Calculated properties

Within rev-vdW-DF2, Al(iBu)3 adsorbed on bare Cu(111) (coverage 0.67 × 10¹⁴ cm⁻², molecular state) is found to have a shortest bond from adsorbate Al to surface Cu of 2.79 angstrom.